Calculated properties

Compound & System & Functional & Remark & Energy relative to 0.875 perovskite SrTiO3 + 0.125 rock-salt SrO [meV per formula unit] \\
\hline
vacancy-containing SrTiO$_{3}$ perovskite (1 Ti-site and 2 O-site vacancies in 8 formula units) & lowest-energy configuration found, zero stress & DFT-PBEsol & not checked against measurements & 318.9 \\